CsRbK2Na4Se4 (I4mm, No. 107) was studied in B1WC (remark: doubtful: it includes the strain energy of another functional's geometry), where its mixing enthalpy with respect to P4mm RbKNa2Se2 and P4mm CsKNa2Se2 equals 0.678 meV per atom.

Within GGA-PBEsol, Mg2Zn3O5 (C2) is found to have a volume of 12 Å^3/atom.

A neutral Vac_Ir center in La2Ir2Ni (C2/m, No. 12) (30-atom cell, from the pure elements) was studied in GGA-PBEsol, where its ΔEf equals 1.8 eV.

CaPb2Te3(010) (Immm, No. 71) (9.6 Å film) was studied in GGA-PBEsol, where its conduction band minimum below the vacuum level equals 3.5 eV.

TaNb2Ge2(100) (P4/mbm, No. 127) (6.8 Å film) was studied in r²SCAN+SOC, where its workfunction equals 4.3 eV.

Within OFR2, ZnCd5S2SeTe3 (Cm, No. 8) is found to have a heat of formation of -0.6 eV/atom.

A neutral Ni_Hf center (next to 7 Hf, 4 Ni and 4 Ta) in Hf3TaNi2 (Fmm2, No. 42) (36-atom cell) was studied in GGA-PBEsol, where its DOS within ~0.4 eV of EF equals 0.980 states/eV per atom.

Within GGA-PBEsol, Sc2FePt(110) (P4/mmm, No. 123) (9.0 Å film) is found to have a DOS within ~0.2 eV of EF of 0.973 states/eV per atom, a degree of spin polarisation around EF of -38.80 % and a highest spin moment of any atom of 2.036 μ_B.

Ta3AsP2 (P-6m2) was studied in r²SCAN+SOC, where its DOS within ~0.2 eV of EF equals 0.137 states/eV per atom.

A Si_Ga center (site 3 of 3) in Ga3Al4N7 (Cm, No. 8) (1 in 6) was studied in r²SCAN, where its unit cell dimension a equals 13.57 Å, its b-axis length equals 3.119 Å, its unit-cell edge length c equals 7.631 Å, its average bond length at the dopant site (4 nearest neighbors) equals 1.782 Å and its volume change per atom equals -1.207 %.

ordered Bi2S2.5Se0.5 (C2/m, No. 12) was studied in r²SCAN, where its unit cell dimension a equals 17.79 Å, its b-axis length equals 4.083 Å, its unit-cell edge length c equals 8.276 Å, its crystal density equals 6.103 g cm⁻³, its mean nearest-neighbor separation equals 2.681 Å and its lattice angle β of the conventional cell equals 103.3 degrees.

A neutral Sc_Fe center in ScMnFe4 (F-43m, No. 216) (24-atom cell, from the pure elements) was studied in r²SCAN+rVV10, where its ΔEf equals 0.7 eV.